Within DFT (r2SCAN), the V$_{Sb}$[0] defect (site 2 of 4) in monoclinic InGa$_3$Sb$_4$ (space group Pm, #6) (32-atom supercell) is found to have a mean outward relaxation of the nearest neighbours around the defect of -0.708 angstrom and a maximum change in position of a host atom of 2.871 angstrom.
the tetragonal YAg$_8$ (101) surface (space group I4/mmm, #139) (film thickness 7.6 Å) was studied in DFT-LDA (remark: doubtful: it includes the strain energy of another functional's geometry), where its surface energy σ equals 1.18 J/m^2.
Within hybrid DFT (HSE06), orthorhombic Sr$_2$PdNi$_3$Ge$_4$ (space group C222, #21) is found to have a density of states within about 0.4 eV of the Fermi energy of 0.407 states/eV per atom.
the tetragonal Sr$_5$Se$_4$Te (001) surface (space group I4/m, #87) (film thickness 12.6 Å) was studied in BEEF-vdW, where its ionisation energy equals 4.80 eV.
The V$_{Ag}$[0] defect (7-fold site) in monoclinic Ag$_2$H$_2$OFI (space group P2$_1$, #4) (relative to the pure elements, supercell of 28 atoms) was studied in DFT (PBEsol), where its defect formation enthalpy ΔH$_f$ equals 0.78 eV.
The (010) surface of AgH3NBr (space group P21/m) (8.9 Å film) was studied in r2SCAN+D3(BJ)-ATM, where its calculated energy gap equals 2.85 eV.
orthorhombic Ni$_5$In$_3$Sn$_2$ (space group Cmcm, #63) was studied in DFT (PBEsol) (remark: without LO-TO splitting), where its top zone-centre optical mode equals 240 cm⁻¹.
Within HISS, monoclinic ZrTi$_4$Ir (space group C2/m, #12) is found to have a density of states within about 0.4 eV of the Fermi energy of 0.536 states/eV per atom.